Within MACE-MPA-0 (machine-learned potential), SmScP2 in R-3m is found to have a ΔHf of -1.5 eV atom⁻¹.

triclinic C7H6N4S in P-1 was studied in DFT-LDA (remark: doubtful: it includes the strain energy of another functional's geometry), where its ΔHf equals 0.0 eV atom⁻¹.

Within optB88-vdW, monoclinic Ge1 Hf1 Si1 Ta1 in P21/m is found to have a ΔHf of -0.4 eV atom⁻¹.

cubic Mg1 Pd2 Zr1 in Fm-3m was studied in LAK, where its ΔHf equals -0.6 eV atom⁻¹.